Calculated properties

Compound & Symmetry & Method & Bulk elastic modulus [GPa] \\
\hline
Ti4Rh3Au5 & C2/m & GGA-PBEsol & 189 \\
Nb2VW & Fm-3m & GGA-PBEsol & 216 \\
ZrPd & P4/nmm & GGA-PBEsol & 138 \\
Sr5CaAg4In2 & C2/m & GGA-PBEsol & 34 \\
CoNi2Al3 & P4/mmm & PET-OMAD-S (machine-learned potential) & 164 \\
TaIr & Cmcm & MACE-MPA-0 (machine-learned potential) & 272 \\
Ti3V3Mo2WCo3 & Imm2 & GGA-PBEsol & 219 \\
SrGe2 & R-3m & MACE-MPA-0 (machine-learned potential) & 48 \\